Formula; Symmetry; Case; Functional; Remark; Result; measured
orthorhombic LiMgGaO3; Imm2; -; r²SCAN; -; formation energy per atom -2.48 eV per atom; -
tetragonal CdSiN2; I-42d; -2.25% biaxial strain in the (001) plane; PBEsol on HSE06 bands + SOC; -; "mean mobility of electrons over crystal directions at 300 K 258.9 cm²/Vs; average electron mobility μe parallel to the strain plane at 300 K 279.1 cm²/Vs; mobility of electrons along the normal to the strained plane at T = 300 K 218.5 cm²/Vs; hole mobility at 300 K averaged over x, y and z 42.58 cm²/Vs; mean mobility of holes parallel to the strained plane at 300 K 46.44 cm²/Vs; μh (300 K, perpendicular to the strained plane) 34.87 cm²/Vs"; -
tetragonal MnCo2AuN; P4/mmm; -; HSE06; -; "density of states N(E) averaged over approximately EF ± 0.2 eV 0.166 states/eV per atom; spin polarisation of the electronic states near the Fermi level -27.79 %; largest single-site spin moment (m_max) 3.663 μB"; -
cubic Tl3VSe4; I-43m; -; r²SCAN; -; atomic volume 30.0 Å³ per atom; -
HP-Bi2O3; P31c; -; GW (G0W0 from r2SCAN); -; theoretical minimum vertical band gap 2.449 eV; Bi2O3 (β, tetragonal, P-421c): band gap = 2.58 eV
monoclinic Cu2CdGeSeTe3; Cm; -0.75% biaxial strain in the (001) plane; r²SCAN; without LO-TO splitting; top zone-centre optical mode 236 cm⁻¹; -
tetragonal BaTaNO2; P4mm; -; SevenNet-0+D3(BJ) (machine-learned potential); -; bulk modulus K 152 GPa; -
trigonal Th2NAsO; P3m1; +0.5% biaxial strain in the (0001) plane; r²SCAN; -; out-of-plane strain normal to (0001) -0.384 %; -
rhombohedral CdTl4Sb4Se; R3m; -; HSE12s; -; atomic volume 35.5 Å³ per atom; -
monoclinic ordered Ga0.5Al0.5BP2; Pm; -; r²SCAN; -; theoretical bandgap energy 0.78 eV; -
tetragonal ordered NaMgSb0.5As0.5; P4mm; 1 + 1 superlattice; r²SCAN; -; "mass density 3.212 g/cm3; mean nearest-neighbour (NN) spacing 2.858 Å; unit-cell parameter a 4.519 Å; unit-cell edge length c 7.373 Å; average bond length from Sb to its 9 closest atoms 3.110 Å; average bond length from As to its 9 closest atoms 3.038 Å"; -
tetragonal ordered LaW2Si0.5Ge1.5C; I4mm; +1.6% uniaxial strain along [110], other dimensions held; r²SCAN; -; "mean nearest-neighbour (NN) spacing 2.365 Å; shortest Si–neighbor distance in the first coordination shell 2.514 Å; d_max from Si to its first coordination shell 2.596 Å"; -
tetragonal TiPt5P; P4/mmm; -; HSE06; without LO-TO splitting; top zone-centre optical mode 353 cm⁻¹; -
cubic ordered InAs0.25P0.75; Pm-3m; +2% uniaxial strain along [110]; GFN1-xTB (tight binding); -; atomic volume 19.9 Å³ per atom; -
MgZn2O3; I4/mmm; +2.25% biaxial strain in the (001) plane; r²SCAN; -; atomic volume 9.8 Å³ per atom; -
cubic InNiSb; F-43m; -; LDA; -; "density of states N(E) averaged over approximately EF ± 0.2 eV 0.356 states/eV per atom; average band velocity magnitude at EF 7.693 10⁵ m/s"; -
cubic ZrPd3; Pm-3m; -; GGA-PBEsol; -; room-temperature resistivity 13.8 micro-ohm cm; -
tetragonal Y4AgCd; P4/mmm; -; GGA-PBEsol; without LO-TO splitting; top zone-centre optical mode 137 cm⁻¹; -
rhombohedral LaInS2; R3m; -; PET-OMAD-S (machine-learned potential); -; "C44 13.64 GPa; Poisson's ratio (Voigt–Reuss–Hill average) 0.376; polycrystalline longitudinal elastic wave velocity vl 3.392 km/s; polycrystalline shear wave velocity 1.513 km/s; Debye temperature derived from elastic moduli 168.9 K"; -
hexagonal ZrNi6Si4; P-6m2; -; HSE06; -; atomic volume 12.0 Å³ per atom; -
rhombohedral Pb3CdSnS5; R3m; +1% uniaxial strain along [0001]; PET-OMat-S (machine-learned potential); -; wavenumber of the lowest-lying optical phonon at the Brillouin zone centre (negative if imaginary) 28.17 cm⁻¹; -
cubic ordered Al0.25In0.75N; P-43m; -; MACE-MPA-0 (machine-learned potential); -; atomic volume 14.5 Å³ per atom; -
rhombohedral NaLuS2; R-3m; -3% biaxial strain in the (0001) plane; OFR2; -; "total energy per atom referenced to zero strain 17.68 meV atom⁻¹; mean in-plane stress σ∥ (positive = tensile) -4.373 GPa"; -
tetragonal Gd2AsO2; I4/mmm; -; HSE06; without LO-TO splitting; top zone-centre optical mode 542 cm⁻¹; -
Ge4S7Te; Pm; -; LDA; doubtful: it includes the strain energy of another functional's geometry; formation energy per atom -0.28 eV per atom; -
rhombohedral La2PtAu; R-3m; -; GGA-PBEsol; -; "wavenumber of the lowest-lying optical phonon at the Brillouin zone centre (negative if imaginary) 73.18 cm⁻¹; phonon-limited basal-plane resistivity at 300 K 16.65 micro-ohm cm; e-ph resistivity at 300 K (I ∥ c) 17.30 micro-ohm cm; total EPC strength λ 0.321; mean free path le of conduction electrons at 300 K 10.72 nm"; -
trigonal Sb3GaP4; P3m1; on the lattice of In3GaP4; r²SCAN; -; "mean nearest-neighbour (NN) spacing 2.475 Å; average Sb-site bond length (4 nearest neighbors) 2.577 Å"; -
HfSc3Ta4Ga4; I4mm; -4.5% uniaxial strain along [100], other dimensions held; r²SCAN; -; theoretical bandgap energy 0.00 eV; -
rhombohedral ordered Ba3Mg0.5Zn0.5S4; R32; -; MACE-MPA-0 (machine-learned potential); -; wavenumber of the lowest-lying optical phonon at the Brillouin zone centre (negative if imaginary) 44.54 cm⁻¹; -
cubic ScRhPdCd; F-43m; -; RPA@r2SCAN; -; formation energy per atom -0.73 eV per atom; -
orthorhombic WRh2; Cmcm; -; SevenNet-0 (machine-learned potential); -; formation energy per atom -0.35 eV per atom; -
orthorhombic Hf4PdZn; Cmmm; -; HISS; -; density of states N(E) averaged over approximately EF ± 0.2 eV 0.287 states/eV per atom; -